DFT results

We ran HSE06 on VSiSb in P4/nmm, no. 129 (on the lattice of NbSiSb) and found that its density of states within about 0.2 eV of the Fermi energy is 0.154 states/eV per atom.

When AuCu in R-3m is calculated with OFR2, the density of states within about 0.2 eV of the Fermi energy is 0.307 states/eV per atom and the Fermi velocity averaged over the Fermi surface is 11.08 10⁵ m/s.

We ran SG4 on AlGeSb in R-3m, no. 166 (on the lattice of GaGeSb) and found that its density of states within about 0.2 eV of the Fermi energy is 0.112 states/eV per atom.

When B2 cobalt monosilicide is calculated with r²SCAN, the density of states within about 0.2 eV of the Fermi energy is 0.516 states/eV per atom, the Fermi velocity averaged over the Fermi surface is 2.599 10⁵ m/s, the spin polarisation near the Fermi level is -66.40 %, the largest local spin magnetic moment μ_spin is 0.942 Bohr magnetons and the E − E(P213) is 155.7 meV per atom.

When LiPd2Sn in Fm-3m, no. 225 is calculated with PBEsol, the density of states within about 0.2 eV of the Fermi energy is 0.399 states/eV per atom and the Fermi velocity averaged over the Fermi surface is 8.661 10⁵ m/s.

When PtCu2In in P4/mmm, no. 123 is calculated with HSEsol, the density of states within about 0.2 eV of the Fermi energy is 0.299 states/eV per atom and the Fermi velocity averaged over the Fermi surface is 9.075 10⁵ m/s.

When YMn2Ga2C in P4/mmm, no. 123 is calculated with HISS, the density of states within about 0.2 eV of the Fermi energy is 0.299 states/eV per atom, the spin polarisation near the Fermi level is -10.92 %, the Voigt–Reuss–Hill shear modulus is 68.12 GPa, the Hill Young's modulus E_H is 165.8 GPa, the elastic stiffness constant C11 is 206.4 GPa and the elastic stiffness constant C12 is 62.82 GPa.

When Ta3Mo in Cmcm, no. 63 is calculated with HSE06, the density of states within about 0.2 eV of the Fermi energy is 0.821 states/eV per atom.

When Ca2N2S in C2/c, no. 15 is calculated with LDA, the density of states within about 0.2 eV of the Fermi energy is 0.504 states/eV per atom.

When Ta2AlCo5 in C222 (+2.4% uniaxial strain along [100]) is calculated with PBEsol, the density of states within about 0.2 eV of the Fermi energy is 0.929 states/eV per atom, the spin polarisation near the Fermi level is -27.65 %, the largest local spin magnetic moment μ_spin is 0.828 Bohr magnetons, the elastic strain energy is 5.962 meV per atom and the applied uniaxial stress (σ > 0 for tension) is 6.296 GPa.

We ran MS-B86bl on TiPt5 in Cmmm, no. 65 and found that its density of states within about 0.2 eV of the Fermi energy is 0.817 states/eV per atom.

When ruthenium monosilicide in Pnma, no. 62 is calculated with HSE06, the density of states within about 0.2 eV of the Fermi energy is 0.403 states/eV per atom.

When SrAuAl3 in I4mm, no. 107 is calculated with HISS+SOC, the density of states within about 0.2 eV of the Fermi energy is 0.330 states/eV per atom.

When IrIn2 in C2/m, no. 12 (+4.5% biaxial strain in the (001) plane) is calculated with r²SCAN, the density of states within about 0.2 eV of the Fermi energy is 0.456 states/eV per atom, the elastic strain energy is 22.16 meV per atom and the mean biaxial stress (tension positive) is 3.500 GPa.

When Mg3InN3 in P4/mmm, no. 123 is calculated with TASK, the density of states within about 0.2 eV of the Fermi energy is 0.356 states/eV per atom.

We ran BEEF-vdW on W3Ir in Pm-3n and found that its density of states within about 0.2 eV of the Fermi energy is 1.003 states/eV per atom, its Voigt–Reuss–Hill shear modulus is 134.0 GPa, its Hill Young's modulus E_H is 351.3 GPa, its elastic stiffness constant C11 is 604.7 GPa, its elastic stiffness constant C12 is 161.8 GPa and its elastic stiffness constant C44 is 94.59 GPa.

We ran LDA on Sn4S5 in I4/m, no. 87 and found that its density of states within about 0.2 eV of the Fermi energy is 0.428 states/eV per atom, its Voigt–Reuss–Hill shear modulus is 22.95 GPa, its Hill Young's modulus E_H is 60.47 GPa, its elastic stiffness constant C11 is 101.3 GPa, its elastic stiffness constant C12 is 30.22 GPa and its elastic stiffness constant C13 is 28.50 GPa.

We ran r²SCAN on rock-salt HfC in Fm-3m (+1.5% uniaxial strain along [110], other dimensions held) and found that its density of states within about 0.2 eV of the Fermi energy is 0.122 states/eV per atom, its unscreened plasma energy averaged over polarisation directions is 3.701 eV, its ρ_0λ averaged over transport directions is 27.54 10⁻¹⁶ Ω m², its elastic strain energy is 4.240 meV per atom and its applied uniaxial stress (σ > 0 for tension) is 7.223 GPa.

When Ni3In in P63/mmc, no. 194 (-2.4% uniaxial strain along [1-100]) is calculated with PBEsol, the density of states within about 0.2 eV of the Fermi energy is 1.128 states/eV per atom, the spin polarisation near the Fermi level is -37.58 %, the largest local spin magnetic moment μ_spin is 0.191 Bohr magnetons, the elastic strain energy is 3.889 meV per atom and the applied uniaxial stress (σ > 0 for tension) is -4.100 GPa.

We ran HSEsol on BaSrAuGa in R3m and found that its density of states within about 0.2 eV of the Fermi energy is 0.621 states/eV per atom and its Fermi velocity averaged over the Fermi surface is 3.226 10⁵ m/s.

We ran PBEsol on ordered Sn0.5Si0.125Ge0.375 in Pmm2, no. 25 (+6.75% shear strain between [001] and [100]) and found that its density of states within about 0.2 eV of the Fermi energy is 0.136 states/eV per atom, its elastic strain energy is 13.30 meV per atom and its shearing stress is 2.220 GPa.

When kotulskite (palladium monotelluride) (+2.4% uniaxial strain along [1-100]) is calculated with HSE06, the density of states within about 0.2 eV of the Fermi energy is 0.378 states/eV per atom, the elastic strain energy is 1.073 meV per atom and the applied uniaxial stress (σ > 0 for tension) is 0.838 GPa.

We ran HSE06 on cobalt in R-3m, no. 166 (remark: doubtful: the run may have ended in a false, metastable or unconverged electronic or spin state) and found that its density of states within about 0.2 eV of the Fermi energy is 0.347 states/eV per atom, its spin polarisation near the Fermi level is -34.57 % and its largest local spin magnetic moment μ_spin is 2.177 Bohr magnetons. Measurements on Co (phase not stated) find an ordered moment of 1.71 μB (for Co, net of 3d and 4s parts, neutron diffraction).

We ran BLYP on ordered Ge1.5Si1.5C in Cm, no. 8 and found that its density of states within about 0.2 eV of the Fermi energy is 0.054 states/eV per atom.

When ZrNb3CN3 in Amm2, no. 38 is calculated with LDA, the density of states within about 0.2 eV of the Fermi energy is 0.313 states/eV per atom.

When Ti2ZnGe in P4/mmm, no. 123 is calculated with LDA, the density of states within about 0.2 eV of the Fermi energy is 0.691 states/eV per atom and the Fermi velocity averaged over the Fermi surface is 3.730 10⁵ m/s.

When LaAuAl in P-62m, no. 189 (on the lattice of LaNiAl) is calculated with MN12-L (remark: doubtful), the density of states within about 0.2 eV of the Fermi energy is 0.344 states/eV per atom.

We ran r²SCAN on La2CuAgGe2 in P-6m2, no. 187 and found that its density of states within about 0.2 eV of the Fermi energy is 0.253 states/eV per atom, its unscreened plasma energy averaged over polarisation directions is 1.870 eV, its Drude ħω_p (ab-plane component) is 2.204 eV, its intraband plasma energy for polarisation parallel to the c axis is 0.877 eV, its ρ_0λ averaged over transport directions is 72.11 10⁻¹⁶ Ω m² and its basal-plane ρλ is 54.19 10⁻¹⁶ Ω m².

When Sr2AgHg in Amm2, no. 38 is calculated with TPSS, the density of states within about 0.2 eV of the Fermi energy is 0.669 states/eV per atom and the Fermi velocity averaged over the Fermi surface is 4.341 10⁵ m/s.

We ran PBEsol on La2Ag3Zn in Cm, no. 8 and found that its density of states within about 0.2 eV of the Fermi energy is 0.797 states/eV per atom, its Voigt–Reuss–Hill shear modulus is 20.89 GPa, its Hill Young's modulus E_H is 56.89 GPa, its unscreened plasma energy averaged over polarisation directions is 3.637 eV, its ρ_0λ averaged over transport directions is 15.61 10⁻¹⁶ Ω m² and its Poisson's ratio (Hill) is 0.362.

When Zn2Sn in Fm-3m, no. 225 is calculated with LDA+SOC, the density of states within about 0.2 eV of the Fermi energy is 0.289 states/eV per atom and the Fermi velocity averaged over the Fermi surface is 10.79 10⁵ m/s.

We ran vdW-DF3-opt2 on NbCu in P4/mmm and found that its density of states within about 0.2 eV of the Fermi energy is 0.877 states/eV per atom and its Fermi velocity averaged over the Fermi surface is 5.052 10⁵ m/s.